Computed values

Ta3W13 [Amm2], Hf substituting for Ta (next to 2 Ta and 6 W), 1 in 6 by MACE-MPA-0 (machine-learned potential) -> substitution energy 0.5 eV
orthorhombic Al<sub>4</sub>OsFe [Pmc2<sub>1</sub>, no. 26] by HISS -> density of states within about 0.4 eV of the Fermi level 0.197 states/eV per atom, spin polarisation near the Fermi level 22.94 %, largest spin moment on one atom 2.597 μB
MgCd4Se2Te3 [R3m], (11-20) surface, 6.7 Å film by HSE03 -> electron affinity 3.7 eV
NbMoIr3Co3 [Amm2] by r²SCAN -> volume 14 Å³/atom
Ti3TaIn2 [P-3m1], (11-20) surface, 9.3 Å film by HSE06 -> work function 4.6 eV
BeO [P42/mnm] by DD-RSH-CAM -> computed widest gap near the Fermi level 11.41 eV, computed gap between filled and empty levels 11.41 eV; vs measured: BeO (P63mc): band gap 10.6 eV
triclinic Cu<sub>2</sub>C<sub>3</sub>S<sub>3</sub> [P-1, no. 2] by LDA (remark: doubtful: it includes the strain energy of another functional's geometry) -> formation energy 0.0 eV/atom
W3Pd13 [Amm2], Nb substituting for W (next to 11 Pd and 1 W), 1 in 6 by r2SCAN+D3(BJ) -> density of states within about 0.4 eV of the Fermi level 0.695 states/eV per atom
MgZn7SSe7 [Cm], Cu substituting for Zn (site 5 of 5), 7.14% Cu by PBEsol -> computed widest gap near the Fermi level 1.250 eV, computed gap between filled and empty levels 0.000 eV
rhombohedral MoZrTi<sub>2</sub>C<sub>4</sub> [R3m, no. 160], (11-20) surface plane, thickness t = 6.2 Å by r2SCAN+D3(BJ) -> work function 3.5 eV
Al2Ge2O7 [P21/m], Sb substituting for Ge (site 1 of 2), 1 in 8 by vdW-DF (remark: doubtful: it includes the strain energy of another functional's geometry) -> substitution energy 2.6 eV
trigonal PtZr<sub>2</sub>S<sub>6</sub> [P-3m1, no. 164], Bi atom occupying a Pt lattice site, 1 in every 4 substituted by rVV10 -> substitution energy 1.1 eV
rhombohedral PuSrO<sub>4</sub> [R-3m, no. 166] by MS-B86bl (remark: doubtful) -> density of states within about 0.2 eV of the Fermi level 0.936 states/eV per atom, spin polarisation near the Fermi level 100 %
SrTiO3 [P21/m], (100) surface, 21.5 Å film by PBEsol -> surface energy 0.9 J/m2
monoclinic AgSeF<sub>5</sub> [Cc, no. 9], neutral Se-on-Ag antisite, 28-atom cell, chemical potentials of the pure elements by r²SCAN (remark: doubtful: it includes the strain energy of another functional's geometry) -> formation energy 2.7 eV
monoclinic ZnCu<sub>2</sub>SiSSe<sub>3</sub> [Cm, no. 8], (010) surface plane, thickness t = 7.7 Å by HSEsol -> electron affinity 3.9 eV